Calculated properties

Task: estimate the DFT (PBEsol) result for orthorhombic AlIn3Ni2 [Cmmm, #65].
Answer: formation energy -0.20 eV atom⁻¹

Q: What does DFT (LDA) give for monoclinic CoGe?
A: The electronic DOS in a window of about ±0.2 eV centered on the Fermi energy is 0.529 states/eV per atom.

Q: What does DFT (PBE) give for GeSiO4 [P21] (+2.25% shear strain between [001] and [010])?
A: The elastic strain energy is 1.304 meV/atom and the σ_shear is 1.194 GPa.

Task: estimate the DFT (r2SCAN) result for monoclinic NbTa3C2 [Pm, #6].
Answer: electronic DOS in a window of about ±0.4 eV centered on the Fermi energy 0.271 states/eV per atom and energy relative to the P2/m ordering -0.764 meV/atom